PBEsol ΔSCF on r²SCAN+rVV10 geometries gives an In atom (bonded to 2 O of the surface) of the adsorbed product of the step O-H* + InCp → O-In* + CpH on hydroxylated wurtzite ZnO(0001) surface with 5.6 OH per nm² in bridge sites (coverage 0.92 × 10¹⁴ cm⁻²) (remark: not checked against measurements; the slab has an unscreened polarization field; the product may have lower forms) a core-level In 3d5/2 binding-energy shift (relative to In bonded to 5 C in gaseous InCp) of -2.87 eV.
r²SCAN+rVV10 predicts that a C atom (bonded to H and 2 C; one of 3 alike) of adsorbed InCp (with a ligand detached from its metal) on bare amorphous InGaZnO4 (coverage 0.86 per nm²) (remark: one small patch, and a learned potential made the glass; partly dissociated, with a bond stretched by over 18%) has a C-H bond distance of 1.08 Å, a shortest C–C bond length of 1.38 Å, a longest C–C bond of 1.45 Å and a z coordinate relative to the highest non-hydrogen atom of the slab without adsorbate of 0.7 Å.
DD-r²SCAN gives Mn on the Ga site next to As on the N site in wurtzite GaN (lowest-energy configuration for each charge state) (remark: not checked against measurements) a trace of the relaxation volume tensor for q = +1, E$_{F}$ at the VBM of 15.4 Å³, a relaxation volume for q = +1, E$_{F}$ at the CBM of 21.4 Å³, a change in formation energy per unit tensile biaxial strain in the (001) plane for charge state +1 with the Fermi level at the valence band maximum of -409 meV/%, a strain derivative of the defect formation energy for uniaxial stress along [100] (tensile strain positive), charge state +1, E$_{F}$ at the VBM, minimum over defect orientations of -186 meV/% and a max. dE_f/dε over orientations (uniaxial stress ∥ [100], tensile ε > 0, q = +1, E$_{F}$ = E$_{VBM}$) of -114 meV/%.
HSE06-D3(BJ)//r²SCAN+rVV10 predicts that the reaction SH* → S* + H* (decomposition of an adsorbed fragment; the group's H moves to a surface P atom that is three or more bonds from its site, and its S atom bonds to a surface Ga atom that is two bonds from its site) at two bonded surface atoms (Ga-SH and P-H) on (110)-oriented GaP surface, otherwise free of adsorbates (calculated in a cell of 1.25 square nanometers) (remark: its k-points omit Γ, so the gap may be too wide) has a calculated electronic gap of the thin slab model with its surface states prior to the reaction step of 2.39 eV, a highest occupied orbital energy E$_{HOMO}$ of the unreacted slab (vacuum level at zero) of -6.07 eV, a lowest unoccupied eigenvalue of the slab prior to the step (E$_{vac}$ = 0) of -3.69 eV and a calculated thin-slab band gap including surface states with the products adsorbed of 2.22 eV.
harmonic transition-state theory on r²SCAN+rVV10//rev-vdW-DF2 gives the reaction PO* → O* + P* on Pt(111) (remark: the same calculation in rev-vdW-DF2 missed its lab check on barriers) a log10 of the forward rate constant in s⁻¹ at 200 °C of -11.8, a log10 of the forward rate constant in s⁻¹ at 300 °C of -7.5, a log10 of the forward rate constant in s⁻¹ at 400 °C of -4.5 and a lg(k$_{rev}$/s⁻¹) at 300 °C, site-normalised, unit coverages of 1.6.
RPBE on r²SCAN geometries predicts that the recoil ejection of O from the surface of hydroxylated anatase TiO2(001), with 4.7 terminal OH per nm² (T = 0 K, cell area A = 1.28 nm², outward recoil ⊥ surface, O bound to 2 substrate Ti atoms, height −1.62 Å relative to the topmost atom) (remark: not checked against measurements) has an energy required to fully detach neutral O without re-optimisation of any atomic positions of 8.31 eV.
LAK on r²SCAN geometries gives a Ga atom (bonded to 5 O; to 4 O without the defect; 3.84 Å from the defect) at an O vacancy (charge +2; the missing O was bonded to 4 In; nearest metals In at 2.1 Å, In at 2.2 Å, In at 2.2 Å, In at 2.2 Å and Ga at 3.4 Å) in amorphous In-Ga oxide (In:Ga = 1:1) (remark: such values missed their lab check; a learned potential made the glass) a C_Q(⁷¹Ga) of 15.4 MHz.
PBEsol on HSE06 geometries predicts that Pt on the Al site in wurtzite AlN (charge 0, spin 3/2, about C3v symmetry, nucleus: N with 3 Al at 1.87 Å and 1 Pt at 2.10 Å, 2.1 Å from the atom with the most spin) has a ¹⁴N isotropic hyperfine coupling constant of 5.41 MHz, a ¹⁴N anisotropic hyperfine constant b (A∥ = a + 2b) of 2.67 MHz, a ¹⁴N nuclear quadrupole coupling constant of 2.48 MHz and a Voronoi spin population of the atom of 0.268 electrons.
PBEsol on HSE06 geometries gives a H interstitial defect next to a vacant O site in tetragonal ZrSiO$_{4}$ (I4$_{1}$/amd) (charge -2, spin 1/2, about C1 symmetry, nucleus: Si with 4 O at 1.59 to 1.64 Å, 3.23 Å from the atom with the most spin) (remark: the isotropic part lacks core polarization) a ²⁹Si Fermi contact term of -10.2 MHz and a silicon-29 dipolar hyperfine coupling constant (A∥ − A$_{iso}$)/2 of -0.88 MHz.
r²SCAN molecular dynamics gives the recoil ejection of Ti from the surface of bare TiN(100) + 22.4 O/nm² (Ti sitting 2.15 Å below the top atom, 5-fold coordinated to substrate O, one run after a 14.77 eV kick straight out along the normal, lateral cell area 0.71 nm², 0 K) a kinetic energy of Ti along the surface normal at t = 7.18 fs of 12.55 eV, a kinetic energy of Ti along the surface normal at t = 15.03 fs of 10.92 eV, a kinetic energy of Ti along the surface normal at t = 22 fs of 9.46 eV, a kinetic energy of Ti along the surface normal at t = 31.2 fs of 7.28 eV, a kinetic energy of Ti along the surface normal at t = 41.99 fs of 4.84 eV and a kinetic energy of Ti along the surface normal at t = 53.05 fs of 3.27 eV.
rev-vdW-DF2 gives the band of the bend of OH bonded to three Y (the higher in wavenumber of 2 such; one mode per cell) at the reacting site before the step O-H* + SiMe3(NMe2) → O-SiMe3* + HNMe2 on hydroxylated bixbyite-type Y$_{2}$O$_{3}$(111) (3.1 bridging OH nm⁻²) (cell covering 1.9 square nanometres) (remark: such values missed their lab check in r2SCAN+rVV10) an ω$_{harm}$ of 569 cm-1.
ωB97M-V/SMD//B3LYP-D4 predicts that the Si-C bond of SiF$_{3}$-C$_{2}$H$_{5}$ cleaved by water in aqueous solution (a cluster model of an as-made or plasma-treated low-k film) (associative pathway in pure water, 3 extra explicit H2O) (remark: this method missed its lab check) has an electronic part (gas phase) of the Gibbs activation barrier at 25 °C of 164.5 kJ mol⁻¹, an implicit solvation contribution to the free energy barrier at 25 °C of -59.9 kJ mol⁻¹, a ZPE contribution to ΔG‡ at 25 °C of -2.4 kJ mol⁻¹, a thermal enthalpy term in the activation free energy at 25 °C of -1.9 kJ mol⁻¹ and a −TΔS contribution to ΔG‡ at 25 °C of 48.0 kJ mol⁻¹.
r2SCAN gives C on S's site next to W on Mo's site in 2H-MoS2 (P63/mmc) (2H polytype, at the measured lattice, charge -1, Cs symmetry, local vibrational mode: the 2nd highest of 3) a kinetic energy distribution (KED) fraction for the C atom in the defect of 0.90, a fraction of the mode's kinetic energy on a Mo atom 2.05 Å from the defect's C atom (larger fraction of 2 such atoms) of 0.03, a lesser of the fractional contributions to the mode kinetic energy from the 2 Mo neighbours 2.05 Å away from the C of the defect of 0.02 and an angle between the c axis and the displacement of the defect C atom of 28 degrees.
PBEsol on HSE06 geometries gives La on Zr's site next to Nb on Zr's site in monoclinic ZrO2 (P21/c) (charge -1, spin 1/2, about C1 symmetry, nucleus: O with 1 Nb at 2.15 Å and 3 Zr at 2.16 to 2.27 Å, 2.15 Å from the atom with the most spin) a ¹⁷O A$_{iso}$ of 1.72 MHz, an anisotropic ¹⁷O hyperfine coupling constant b (A∥ = a + 2b) of -2.95 MHz, an oxygen-17 quadrupole coupling constant (QCC) of -1.01 MHz and a Voronoi spin population of the atom of 0.028 electrons.
rev-vdW-DF2 predicts that the band of the bend of OH bonded to Si (mixed with the Si-O stretch of OH bonded to Si; motion of the slab's own bonds; the lower in wavenumber of 2 such; 2 modes per cell) at the reacting site after the step O-SiMe3* + MoO2Cl2 → O-MoO2Cl* + SiMe3Cl (earlier: SiMe3(NMe2) binds at O-H and loses NMe2 as HNMe2) on α-cristobalite SiO$_{2}$(101) with a single-silanol density of 4.9 nm⁻² (cell covering 1.6 square nanometres) (remark: not checked against measurements; the product may have lower forms; less sure, as it couples to atoms that were held) has an out-of-plane IR intensity per cell of 22 km/mol.
r²SCAN on HSE06 geometries predicts that Al on Sn's site next to Al on Sn's site in rutile SnO2 (P42/mnm) (charge 0, spin 1, about C1 symmetry, nucleus: Sn with 6 O at 2.02 to 2.23 Å, 3.74 Å from the atom with the most spin) has a Voronoi spin population of the atom of -0.007 electrons.